Crystal; System; Method; Remark; Binding energy (positive if bound) relative to interstitial H 4.7 Å into the amorphous InGaZnO4 (Fermi level at the VBM of amorphous InGaZnO4) [eV]; Binding energy (positive if bound) relative to interstitial H 4.7 Å into the amorphous InGaZnO4 (Fermi level at mid-gap of amorphous InGaZnO4) [eV]; Binding energy (positive if bound) relative to interstitial H 4.7 Å into the amorphous InGaZnO4 (Fermi level at the CBM of amorphous InGaZnO4) [eV]
Al_Ga-H complex near the a-Al₂O₃/a-InGaZnO₄ interface; 2.6 Å into the amorphous InGaZnO4 from interface 2; HSE06; "one site in one model; includes a wider rearrangement of the stack; not checked against measurements"; -0.02; -0.02; -0.02